DFT results

| Compound | Space group | Method | Remark | Average electron effective mass [m0] |
|---|---|---|---|---|
| Ag2PbSiTe4 | I-42m, No. 121 | DFT (r2SCAN) | - | 0.76 |
| Ca4PCl5 | C2/m, No. 12 | DFT (LDA) | - | 0.47 |
| Mg3ZnSi2O8 | R-3m, No. 166 | r²SCAN+D3(BJ) | - | 0.37 |
| Cs2RbInF6 | R-3, No. 148 | DFT (r2SCAN) | - | 0.51 |
| Zn6SSe4Te | P3m1, No. 156 | r²SCAN+rVV10 | - | 0.14 |
| Sr4Cl3FAt4 | I-42m, No. 121 | r²SCAN+rVV10+SOC | - | 0.26 |
| Sn3Te2I2 | C2/m | rVV10 | - | 0.20 |
| Ba3BN3 | P4/mmm, No. 123 | DFT (r2SCAN) | - | 0.43 |
| Sb4S3SeTe2 | R3m, No. 160 | r²SCAN+D3(BJ) | doubtful: the gap is so narrow that the bands may be inverted | 0.68 |
| ordered Hf0.25Zr0.75F2 | R3m, No. 160 | rVV10 | - | 1.08 |
| LiCu2AsS4 | I-42m | DFT (r2SCAN) | doubtful | 0.89 |
| Cs2SnCd2Te4 | C2/m, No. 12 | DFT-PBEsol | doubtful | 0.33 |